DFT results

According to r²SCAN, Cr₂Mo₂V₃ (C2/m) has a 3d-projected local density of states at the Fermi level per eV per vanadium atom of 0.75, a 4d-projected local density of states at the Fermi level per eV per molybdenum atom of 0.34 and a 3d-projected local density of states at the Fermi level per eV per chromium atom of 0.52.
At the r²SCAN level, AlMgLa (P6̄2m) shows an interband ε2 at 0.5 eV of 41, an interband ε2 at 0.75 eV of 39, an interband ε2 at 1 eV of 45, an interband ε2 at 1.25 eV of 39, an interband ε2 at 1.5 eV of 40 and an interband ε2 at 2 eV of 24.
According to r²SCAN, Co₂CaCP (Cmcm) has a Bader partial charge averaged over Ca sites of 1.38 e, a Bader partial charge averaged over Co sites of 0.20 e, a Bader partial charge averaged over C sites of -1.03 e and a Bader partial charge averaged over P sites of -0.76 e.
According to r²SCAN, Ru₃VSc₂ (Cmmm) has an interband ε2 at 0.5 eV of 28, an interband ε2 at 0.75 eV of 23, an interband ε2 at 1 eV of 15, an interband ε2 at 1.25 eV of 18, an interband ε2 at 1.5 eV of 31 and an interband ε2 at 2 eV of 38.
According to r²SCAN, BaB₂S₆ (Cmce) has an occupation n_5p per Ba atom of 6.0, a barycentre of the filled part of the Ba 5p band referenced to the valence band edge Ev of -12.50 eV, an occupation n_2p per B atom of 2.3, an occupation n_3p per S atom of 4.4 and a barycentre of the filled part of the S 3p band referenced to the valence band edge Ev of -3.08 eV.
At the r2SCAN+rVV10 level, ZnBa₂P₂ (Ibam) shows an electron effective mass along c of 0.27 m0, a me* along b of 0.74 m0 and an electron m* (∥ a) of 0.91 m0.
According to r²SCAN, AuCo₂La₆ (Immm) has a Bader partial charge averaged over La sites of 0.80 e, a Bader partial charge averaged over Co sites of -1.45 e and a Bader partial charge averaged over Au sites of -1.89 e.
According to r²SCAN, MoTlRbO₄ (P2₁/m) has an occupation n_4d per Mo atom of 3.5, a barycentre of the filled part of the Mo 4d band referenced to the valence band edge Ev of -4.02 eV, an occupation n_2p per O atom of 4.8 and a barycentre of the filled part of the O 2p band referenced to the valence band edge Ev of -2.36 eV.